r2SCAN+rVV10 predicts that Y3Ni6Zn2 (#229) has a calculated density of 7.31 g cm⁻³, an energy relative to competing phases of -14 meV/atom, an E_coh of 4.58 eV/atom and a DOS at the Fermi level of 0.43 per eV per atom. DFT (r2SCAN) gives RbLuW2O8 (#164) a formation enthalpy of -2.71 eV/atom.